{"formula": "Ti2Mn2Ir2ZnAl", "sg": "#115", "xc": "r²SCAN", "relative change in magnetic moment per unit volumetric strain, (dM/M)/(dV/V)": 0.82, "K [GPa]": 165}